Calculated properties

trigonal ZrRuAl (P31m) was studied in HSE06, where its near-Fermi-level density of states (DOS, window half-width ≈ 0.4 eV) equals 0.556 states/eV per atom.

Ca on the La site in orthorhombic LaYAuSi3 (Fmmm) (1 of 4 replaced) was studied in HSE06, where its near-Fermi-level density of states (DOS, window half-width ≈ 0.4 eV) equals 0.281 states/eV per atom.

A neutral Sn interstitial in TaSn2S4Se2 (P-3m1) (36-atom cell) was studied in r2SCAN+D3(BJ)-ATM+SOC, where its near-Fermi-level density of states (DOS, window half-width ≈ 0.4 eV) equals 0.250 states/eV per atom.

A neutral Al antisite on the Ni site in hexagonal ScNi2Al3 (P63/mmc) (calculated in a cell of 48 atoms) was studied in HSE06, where its near-Fermi-level density of states (DOS, window half-width ≈ 0.4 eV) equals 0.299 states/eV per atom.

Within r2SCAN+SOC, a neutral V-on-Pt antisite (next to 3 Pd, 8 Pt and 1 V) in VPt4Pd2 (C2/m) (28-atom cell) is found to have a near-Fermi-level density of states (DOS, window half-width ≈ 0.4 eV) of 0.915 states/eV per atom.

orthorhombic Ba4AgZn3 (Pmm2) was studied in PBEsol (remark: doubtful: it relaxed to a cell whose proportions differ from the given one's by over 8%), where its near-Fermi-level density of states (DOS, window half-width ≈ 0.4 eV) equals 0.924 states/eV per atom.

hexagonal Ni2Ge (P63/mmc) was studied in vdW-DF2, where its near-Fermi-level density of states (DOS, window half-width ≈ 0.4 eV) equals 0.556 states/eV per atom.

Within PBEsol, cubic ZrNi4Ga (F-43m) is found to have a near-Fermi-level density of states (DOS, window half-width ≈ 0.4 eV) of 0.820 states/eV per atom.

Within r2SCAN, tetragonal CuGa2Te4 (P-42m) is found to have a near-Fermi-level density of states (DOS, window half-width ≈ 0.4 eV) of 0.459 states/eV per atom.

Br on the O site (2-fold site) in trigonal Ba5V5O14 (P-3m1) (1 of 14 replaced) was studied in r2SCAN+D3(BJ)-ATM (remark: doubtful: the run may have ended in a false, metastable or unconverged electronic or spin state), where its near-Fermi-level density of states (DOS, window half-width ≈ 0.4 eV) equals 0.268 states/eV per atom and its spin polarization P close to the Fermi level equals 95.28 %.

Within r2SCAN, a neutral Al self-interstitial in orthorhombic YPdAl (Pnma) (calculated in a cell of 24 atoms) is found to have a near-Fermi-level density of states (DOS, window half-width ≈ 0.4 eV) of 0.504 states/eV per atom.

A neutral Al antisite on the C site (next to 6 Ti) in trigonal Ti3WAl2C2 (P3m1) (calculated in a cell of 32 atoms) was studied in PBEsol, where its near-Fermi-level density of states (DOS, window half-width ≈ 0.4 eV) equals 0.458 states/eV per atom.